[r2SCAN meta-GGA] BiAgSeS (P3m1): average volume per atom = 26.1 Å³/atom